Simulation summary

hafnon (HfSiO₄), B-La pair (B_{Si}–La_{Hf}) by HSE06 (remark: the host may rearrange around B_Si–La_Hf(+1)) -> net spin moment (charge +1) 1 μB
monoclinic HfO₂ (P2₁/c), Zr-H pair (Zr_{Hf}–Hᵢ) by HSE06 -> net spin moment (charge +1) 0 μB, net spin moment (charge -1) 0 μB
wurtzite AlN (P6₃mc), Sc-Si pair (Sc_{Al}–Si_{Al}) by HSE06 -> net spin moment (charge +1) 0 μB, net spin moment (charge 0) 1 μB, net spin moment (charge -1) 0 μB
monoclinic ZrO₂, La-Sr pair (La_{Zr}–Sr_{Zr}) by HSE06 (remark: the host may rearrange around La_Zr–Sr_Zr(0)) -> net spin moment (charge 0) 1 μB